VBi2AsO8 (space group No. 82)
functional: PBEsol
average electron effective mass: 2.20 mₑ